Computed values

cubic ZnIn2 in Fm-3m, No. 225 / WC (remark: doubtful) / density of states within about 0.4 eV of the Fermi level 0.326 states/eV per atom
rhombohedral Mn3FeSi4 in R3, No. 146, neutral vacancy on the Fe sublattice (V_Fe), 32-site supercell / DFT (r2SCAN) / mean outward shift of the defect site's first shell of neighbours -0.038 Å / largest shift of a host atom 0.191 Å
tetragonal PuOs2Si2(100) surface in I4/mmm, No. 139, slab thickness = 8.2 Å / DFT (PBEsol) / density of states within about 0.2 eV of the Fermi level 2.153 states/eV per atom / spin polarisation near the Fermi level 67.91 % / largest spin moment on one atom 4.982 μB
RuAl2 in Fddd / PBEsol+DMFT / largest lasting moment of a d shell in the paramagnet 0.007 μB / largest instantaneous moment of a d shell 1.405 μB